First-principles data

With DFT-r2SCAN, we obtain for Hf2GaGe3 (hafnium gallium germanide) (Amm2) a shear modulus of 82.6 GPa, a Young's modulus of 202 GPa, a Poisson ratio of 0.22, a density of 10.1 g/cm³, a hydrostatic bulk modulus of 120 GPa and a universal anisotropy index of 0.31.
With DFT-r2SCAN, we obtain for CaSc4Rh5 (P4/mmm) a shear modulus of 56.0 GPa, a Young's modulus of 146 GPa, a Poisson ratio of 0.31, a density of 7.12 g/cm³, a hydrostatic bulk modulus of 126 GPa and a universal anisotropy index of 0.11.
Calculations on the La-Pd-Sn compound La2Pd2Sn (P4/mbm) with DFT-r2SCAN yield a shear modulus of 29.3 GPa, a Young's modulus of 78.2 GPa, a Poisson ratio of 0.34, a density of 8.17 g/cm³, a hydrostatic bulk modulus of 79.4 GPa and a universal anisotropy index of 0.18.
Calculations on MgPt2Ag (P4/mmm) with DFT-r2SCAN yield a shear modulus of 63.5 GPa, a Young's modulus of 168 GPa, a Poisson ratio of 0.33, a density of 13.7 g/cm³, a hydrostatic bulk modulus of 160 GPa and a universal anisotropy index of 0.72.
Calculations on the Ba-Mg-Zn-Al compound Ba2MgZn3Al4 (P-4m2) with DFT-r2SCAN yield a shear modulus of 34.2 GPa, a Young's modulus of 83.1 GPa, a Poisson ratio of 0.22, a density of 4.26 g/cm³, a hydrostatic bulk modulus of 48.6 GPa and a universal anisotropy index of 0.42.
With DFT-r2SCAN, we obtain for InLaTeO6 (P312) a shear modulus of 53.0 GPa, a Young's modulus of 141 GPa, a Poisson ratio of 0.32, a density of 6.11 g/cm³, a hydrostatic bulk modulus of 128 GPa and a universal anisotropy index of 0.62.
Calculations on strontium tin oxide (SrSnO3) (Cmcm) with DFT-r2SCAN yield a shear modulus of 79.6 GPa, a Young's modulus of 201 GPa, a Poisson ratio of 0.27, a density of 6.38 g/cm³, a hydrostatic bulk modulus of 142 GPa and a universal anisotropy index of 0.50. When SrSnO3 (perovskite, Pnma) is measured, the density is 6.434 g/cm³ (from unit-cell volume).
With DFT-r2SCAN, we obtain for Ca2ScO3 (calcium scandium oxide) (Immm) a shear modulus of 95.8 GPa, a Young's modulus of 234 GPa, a Poisson ratio of 0.22, a density of 3.79 g/cm³, a hydrostatic bulk modulus of 138 GPa and a universal anisotropy index of 0.07.